Simulation summary

Rh2Co5RuNi4 (Cm) by SOGGA (remark: doubtful: it includes the strain energy of another functional's geometry) -> ΔH$_{mix}$ relative to RhCo$_{3}$Ni$_{2}$ (Amm2) and RhRu$_{3}$Ni$_{2}$ (Amm2) 26.63 meV atom⁻¹